First-principles data

BiLi₂NbO₆ in R3̄ | HSE06@PBE | computed E_gap: 2.69 eV
Si3Ge2C3 in Fmm2 | GFN1-xTB (tight binding) | bulk modulus B: 143 GPa
Cs₆F₂STe in Fm3̄m | r²SCAN+D4 | E_f: -1.88 eV atom⁻¹
PdSn4 in Ccce, (110) surface, 8.6 Å film | DFT-PBE | mean nearest-neighbor separation: 2.742 Å | geometric slab thickness excluding atomic radii: 7.434 Å | minimum interatomic distance: 2.717 Å
TaMoSe2Te2 in P3m1, neutral Te-on-Se antisite (next to 3 Mo), 24-atom cell | r²SCAN+rVV10 | mean density of states in a window of roughly ±0.4 eV centred on EF: 0.413 states/eV per atom
SSe₅Zn₆ in P1, neutral S on the Zn site (site 3 of 6), 24-atom cell | HSE06@PBE | computed max. energy gap near EF: 1.440 eV | computed occupied-unoccupied gap: 1.440 eV
FePtNi2 in Imma | MACE-MPA-0 (machine-learned potential) | volume per atom: 12.6 A^3/atom
AlInGa4P4As2 in Cm | DFT-PBEsol (remark: doubtful) | static dielectric constant: 13.4
(112̄0)-oriented CuPt-ordered In₀.₅Ga₀.₅As surface in R3m, 4.2 Å film | RPBE | E_vac − E_CBM: 3.19 eV
C₄Si₂TaW in P3m1, neutral Ta-site vacancy, 32-atom cell, from the pure elements | DFT-PBEsol (remark: doubtful: it includes the strain energy of another functional's geometry) | E_form: 4.13 eV
(0001)-oriented corundum-type rhodium(III) oxide surface, 9.3 Å film | DFT (r2SCAN) | ionization energy: 5.17 eV
(001)-oriented CN₂Nb₂Ta surface in Immm, 9.4 Å film | DFT-PBEsol | mean density of states in a window of roughly ±0.2 eV centred on EF: 0.552 states/eV per atom